First-principles data

GGA-PBEsol run on Ti diffusion along the Σ17 (530)[001] symmetric tilt grain boundary in bcc Mo (remark: the same calculation in r2SCAN missed its lab check; may depend on the cell's width) finished: activation energy in the easiest direction minus the bulk's = -1.69 eV, activation energy in the easiest direction minus the bulk's, plus the segregation energy = -1.58 eV
r2SCAN meta-GGA run on Co diffusion along the Σ27 (115)[1-10] symmetric tilt grain boundary in fcc Cu (remark: this method missed its lab check; may depend on the cell's width) finished: activation energy in the easiest direction minus the bulk's = -0.52 eV, activation energy in the easiest direction minus the bulk's, plus the segregation energy = -0.53 eV